Calculated properties

compound & case & method & remark & result \\
\hline
aqueous reaction Si(NH$_{2}$)$_{2}$(OH)-NH$_{2}$ + H$_{2}$F$_{3}$⁻ (Si–N scission, SiN_x cluster model) & associative pathway, second alternative to the lowest one located, 3 additional explicit waters, etchant concentration 1 mol/L & PBE0-D3(BJ)/SMD//B3LYP-D4 & this method missed its lab check; ωB97M-V's Si-N barriers are far below those from measured etch rates & Gibbs energy barrier at 25 °C (largest rise from the reactants or any minimum reached first) 31.9 kJ/mol \\
aqueous-phase hydrolysis of the Si-O linkage by H$_{3}$O⁺ in the SiF$_{3}$-OSiH$_{3}$ cluster representing SiO$_{2}$ & 1 M etchant, 6 more waters treated explicitly, associative channel & r2SCAN-D4/SMD//B3LYP-D4 & this method missed its lab check; rough, as its top isn't a saddle; probably too high, as the hydronium must stay beside the bond & Gibbs energy barrier at 25 °C (largest rise from the reactants or any minimum reached first) 36.8 kJ/mol; log10 of the Eyring rate per bond in s⁻¹ (25 °C, 1 mol/L of etchant) 6.3 \\
aqueous cleavage of the Si-Si bond of SiF3-SiH2CH3 (a cluster model of carbon-doped silicon) by water & neat H₂O, 3 added explicit H₂O, associative route other than the lowest-lying one located & ωB97M-V/C-PCM//B3LYP-D4 & this method missed its lab check; a structure keeps a stray imaginary mode & Gibbs energy barrier at 25 °C (largest rise from the reactants or any minimum reached first) 142.4 kJ/mol \\
peroxyacetic acid/HF oxidation of the Ge-Ge bond in GeH(GeH$_{3}$)(OH)-GeH$_{3}$, a cluster model of germanium, in water & 3 extra explicit H2O, preassociated etchant at 1 mol/L, multistep oxidation & ωB97M-V/SMD//B3LYP-D4 & this method missed its lab check; B3LYP-D4 and ωB97M-V disagree, so the saddle may be misplaced; probably too high, as this functional overestimates saddles with a long O-O bond; ωB97M-V's barriers for Ge and SiGe are far above those from measured etch rates & Gibbs energy barrier at 25 °C (largest rise from the reactants or any minimum reached first) 110.2 kJ/mol; log10 of the Eyring rate per bond in s⁻¹ (25 °C, 1 mol/L of preassociated etchant) -6.5 \\
HF-induced Si–H bond breaking in the silicon model cluster SiH(SiH$_{3}$)$_{2}$–H in water & 1 M etchant, 2 more waters treated explicitly, associative channel & ωB97M-V/SMD//B3LYP-D4 & this method missed its lab check & Gibbs energy barrier at 25 °C (largest rise from the reactants or any minimum reached first) 114.8 kJ/mol; log10 of the Eyring rate per bond in s⁻¹ (25 °C, 1 mol/L of etchant) -7.3; log10 of the second-order Eyring rate constant per bond in L mol⁻¹ s⁻¹ (25 °C, dilute limit) -7.3 \\
the aqueous cleavage of the Si-C bond of Si(OH)F2-CH3 (a cluster model of a low-k organosilicate) by two HF & 3 further explicit waters, etchant at 1 mol/L, its parts already together, an alternative to the lowest path found, associative path & r2SCAN-D4/SMD//B3LYP-D4 & this method missed its lab check & Gibbs energy barrier at 25 °C (largest rise from the reactants or any minimum reached first) 129.9 kJ/mol \\
aqueous-phase hydrolysis of the In-P linkage by H$_{3}$O⁺ in the In(OH)$_{2}$(H$_{2}$O)-PH$_{2}$ cluster representing InP & with 4 extra water molecules treated explicitly, 1 mol L⁻¹ etchant, via hydrolysis & PBE0-D3(BJ)/SMD//B3LYP-D4 & this method missed its lab check; the metal has fewer neighbors than in many solids, so may react far more easily than its film; the metal may hold too few waters; ωB97M-V's barriers on metals are below measured ones & Gibbs energy barrier at 25 °C (largest rise from the reactants or any minimum reached first) 83.3 kJ/mol; log10 of the Eyring rate per bond in s⁻¹ (25 °C, 1 mol/L of etchant) -1.8 \\
cleavage of the Cd–Se bond by HBr in water for the Cd(OH)(H$_{2}$O)$_{2}$-SeH cluster model of CdSe & explicit solvation by 3 extra waters, 1 molar etchant in preassociated form, bond from metal to entering group formed first & LC-ωPBE-D3(BJ)/SMD//B3LYP-D4 & this method missed its lab check; the metal has fewer neighbors than in many solids, so may react far more easily than its film; the metal may hold too few waters; ωB97M-V's barriers on metals are below measured ones & Gibbs energy barrier at 25 °C (largest rise from the reactants or any minimum reached first) 50.3 kJ/mol; log10 of the Eyring rate per bond in s⁻¹ (25 °C, 1 mol/L of preassociated etchant) 4.0 \\
NH$_{2}$O⁻ etching step breaking the Si-H bond of SiH-H on an edge of a ten-atom silicon cage cluster (H-capped, (100)-face-like), aqueous & 1 M etchant, 3 more waters treated explicitly, associative channel & ωB97M-V/SMD//B3LYP-D4 & this method missed its lab check & Gibbs energy barrier at 25 °C (largest rise from the reactants or any minimum reached first) 65.5 kJ/mol; log10 of the Eyring rate per bond in s⁻¹ (25 °C, 1 mol/L of etchant) 1.3; log10 of the second-order Eyring rate constant per bond in L mol⁻¹ s⁻¹ (25 °C, dilute limit) 1.3 \\
aqueous SiH(SiH$_{3}$)F-SiH$_{3}$ + H2O reaction assisted by NH$_{3}$ (Si–Si cleavage in a cluster model of silicon) & 1 M etchant, 3 more waters treated explicitly, associative channel & PBE0-D3(BJ)/SMD//B3LYP-D4 & this method missed its lab check & Gibbs energy barrier at 25 °C (largest rise from the reactants or any minimum reached first) 51.0 kJ/mol; log10 of the Eyring rate per bond in s⁻¹ (25 °C, 1 mol/L of etchant) 3.9 \\
Ti-N scission by H$_{2}$PO$_{4}$⁻ at an oxidized Ti nitride surface (aqueous, cluster model Ti(OH)$_{3}$-NHTi(OH)$_{3}$) & alternative path (not the lowest found) with the incoming ligand adding to the metal first, 3 extra explicit waters, 1 M etchant & r2SCAN-D4/SMD//B3LYP-D4 & this method missed its lab check; the metal has fewer neighbors than in many solids, so may react far more easily than its film; the metal may hold too few waters; ωB97M-V's barriers on metals are below measured ones; forms with a further bridge, which can be much lower, were left out & Gibbs energy barrier at 25 °C (largest rise from the reactants or any minimum reached first) 42.2 kJ/mol \\
the aqueous cleavage of the Si-N bond of Si(NH2)F2-N(SiH3)2 (a cluster model of silicon nitride) by water (helped by NH3) & 3 further explicit waters, etchant at 1 mol/L, an alternative to the lowest path found, associative path & LC-ωPBE-D3(BJ)/SMD//B3LYP-D4 & this method missed its lab check; ωB97M-V's Si-N barriers are far below those from measured etch rates & Gibbs energy barrier at 25 °C (largest rise from the reactants or any minimum reached first) 39.4 kJ/mol \\
HF$_{2}$⁻-induced Si-H bond rupture in the SiH(GeH$_{3}$)$_{2}$-H cluster of SiGe, with NH$_{4}$⁺, in water & 3 additional explicit water molecules, 1 M preassociated etchant, associative pathway & PBE0-D3(BJ)/SMD//B3LYP-D4 & this method missed its lab check & Gibbs energy barrier at 25 °C (largest rise from the reactants or any minimum reached first) 81.0 kJ/mol; log10 of the Eyring rate per bond in s⁻¹ (25 °C, 1 mol/L of preassociated etchant) -1.4 \\
NH$_{3}$-facilitated splitting of the Si–N linkage of Si(NH$_{2}$)F$_{2}$-NHSiH$_{3}$ (a molecular model of silicon nitride) by water in aqueous media & 3 extra explicit H2O, [etchant] = 1 M, associative alternative to the lowest pathway found & LC-ωPBE-D3(BJ)/SMD//B3LYP-D4 & this method missed its lab check; ωB97M-V's Si-N barriers are far below those from measured etch rates & Gibbs energy barrier at 25 °C (largest rise from the reactants or any minimum reached first) 45.6 kJ/mol \\
acetic acid-aided breaking of the Si-N bond in Si(NHSiH$_{3}$)$_{2}$(OH)-NHSiH$_{3}$, a cluster representing silicon nitride, by water in aqueous solution & 1 M etchant, 3 more waters treated explicitly, associative channel & ωB97M-V/SMD//B3LYP-D4 & this method missed its lab check; ωB97M-V's Si-N barriers are far below those from measured etch rates & Gibbs energy barrier at 25 °C (largest rise from the reactants or any minimum reached first) 60.0 kJ/mol; log10 of the Eyring rate per bond in s⁻¹ (25 °C, 1 mol/L of etchant) 2.3; log10 of the second-order Eyring rate constant per bond in L mol⁻¹ s⁻¹ (25 °C, dilute limit) 2.3 \\
aqueous cleavage of the Si-C bond of Si(OH)-CH2 at a corner of the cage Si4(CH2)6, whose other corners bear H (a cluster model of SiC) by water & neat H₂O, 3 added explicit H₂O, associative route other than the lowest-lying one located & PBE0-D3(BJ)/SMD//B3LYP-D4 & this method missed its lab check & Gibbs energy barrier at 25 °C (largest rise from the reactants or any minimum reached first) 206.8 kJ/mol \\